Computed values

Os (10-10)/monolayer HfS2 contact by r2SCAN+rVV10 (remark: the sheet didn't stay whole) => unrelaxed work of separation 1.822 J/m², spacing 2.044 Å, work function of the contact 5.206 eV, change of vacuum level on adding the sheet -0.119 eV
R-3c LaAlO3 (11-20) on top of R-3c PrAlO3 (10-14) by r2SCAN+rVV10 with HSE06 band edges (remark: 4f levels left out) => valence offset (film less substrate) 0.19 eV, conduction offset (film less substrate) -0.01 eV
Mo0.75W0.25Se2 on WSSe by HSE06 with r2SCAN's spin-orbit shift => calculated lower sheet's gap 1.904 eV, calculated upper sheet's gap 1.776 eV
I4/mmm MoSi2(001) on P-6m2 TaN(10-10) by r2SCAN+rVV10 => work of separation 1.97 J/m², shortest distance across 1.86 Å, contact potential -0.83 eV
GaS/SnSb2Te4 vdW heterojunction by r2SCAN+rVV10 => binding energy 13.39 meV/Å², spacing 3.542 Å, interface dipole 0.011 eV
oxygen interstitial at the NiSi2(110)/Si(110) interface, 1.59×10¹⁴/cm² by DFT (r2SCAN) (remark: an idealized interface; this method failed its lab check) => energy relative to the main interface site (as an interstitial, in the interior of Si) 0.04 eV, energy relative to the main interface site (as an interstitial, in the interface) 0.00 eV, energy relative to the main interface site (as an interstitial, in the interior of NiSi2) 1.62 eV
P4/nmm HfSiS (001)/P21/m TaS3 (10-2) stack by r2SCAN+rVV10 => work of separation 0.27 J/m², shortest distance across 2.79 Å, contact potential -0.08 eV
crystalline Mo3AlN4 gate on a-HfSiO4 by DFT (r2SCAN) (remark: a learned potential made the glass) => work function of the parted electrode 3.483 eV, unrelaxed work of separation 1.480 J/m²